{"compound": "Y,W co-doped antipolar orthorhombic Pbca Hf0.5Zr0.5O2 with 12.5% Y and 6.25% W on the cation sites", "system": "relaxed lattice parameters and positions (zero stress), one Hf13Zr13Y4W2O64 SQS, no configurational averaging", "method": "r²SCAN+rVV10", "effective coordination number of W": 6.1, "mean interatomic distance from W to its bonded neighbors [angstrom]": 1.961, "effective coordination number of O": 3.3, "mean interatomic distance from O to its bonded neighbors [angstrom]": 2.129}